First-principles data

crystal; case; functional; remark; lowest eigenvalue of the elastic dipole tensor in charge state 0 (positive for lattice expansion) [eV]; middle principal value of the elastic dipole tensor Pij at q = 0 (positive = expands the crystal) [eV]; P1 in the 0 charge state (elastic dipole principal values ordered P1 ≥ P2 ≥ P3, positive for dilatation of the crystal) [eV]
4H-carborundum; complex of vanadium on the Si site and Sc on the Si site, in its lowest form at each charge; DD-r²SCAN; not checked against measurements; 10.5; 19.2; 20.9